Computed values

According to DFT-PBE, Y2Mn11Co6C3 in R-3m, no. 166 has a formation energy of -0.03 eV/atom.